Calculated properties

When CO-precovered Ru(0001) (9.8 CO per nm²) with adsorbed NH$_2$NH (periodic surface cell of 1.02 square nanometres) is calculated with rev-vdW-DF2, the d$_{min}$(N–Ru), adsorbate N to surface Ru is 2.09 Å, the d_N–H of the adsorbed species is 1.03 Å and the N–N bond length in the adsorbate is 1.45 Å.